Simulation summary

HSE06 hybrid DFT run on sinoite (disilicon dinitride oxide), P substituting for Si, charge 0, spin 1/2, about C1 symmetry (remark: this charge is never the stable one) finished: net spin on all the N atoms = 0.30 electrons, net spin on all the O atoms = 0.19 electrons, net spin on all the P atoms = 0.46 electrons, net spin on all the Si atoms = 0.05 electrons
DD-PBE0 on HSE06 geometries run on β-silicon nitride [P6_3/m], O interstitial, charge +1, spin 1/2, about C1 symmetry finished: net spin on all the N atoms = 0.76 electrons, net spin on all the O atoms = 0.22 electrons, net spin on all the Si atoms = 0.02 electrons
DD-PBE0 on HSE06 geometries run on zinc oxide, N substituting for O, charge +1, spin 1, about C1 symmetry (remark: this charge is never the stable one) finished: net spin on all the N atoms = 1.41 electrons, net spin on all the O atoms = 0.41 electrons, net spin on all the Zn atoms = 0.18 electrons
r2SCAN on HSE06 geometries run on cassiterite (tin dioxide), O monovacancy paired with N substituting for O, charge +2, spin 1/2, about C2v symmetry finished: net spin on all the N atoms = 0.92 electrons, net spin on all the O atoms = 0.11 electrons, net spin on all the Sn atoms = -0.03 electrons
r2SCAN on HSE06 geometries run on diamond cubic Si [Fd-3m], N on Si's site next to Pt on Si's site, charge 0, spin 1/2, about C1 symmetry (remark: this charge is never the stable one) finished: net spin on all the N atoms = 0.02 electrons, net spin on all the Pt atoms = 0.24 electrons, net spin on all the Si atoms = 0.74 electrons
PBEsol on HSE06 geometries run on quartz (silica) [P3_221], P substituting for Si paired with N substituting for O, charge -1, spin 1/2, about C1 symmetry (remark: this charge is never the stable one) finished: net spin on all the N atoms = 0.05 electrons, net spin on all the O atoms = 0.47 electrons, net spin on all the P atoms = 0.45 electrons, net spin on all the Si atoms = 0.03 electrons
DD-PBE0 on HSE06 geometries run on cubic yttrium oxide [Ia-3], N substituting for O, charge +3, spin 1, about C1 symmetry (remark: this charge is never the stable one) finished: net spin on all the N atoms = 1.31 electrons, net spin on all the O atoms = 0.63 electrons, net spin on all the Y atoms = 0.06 electrons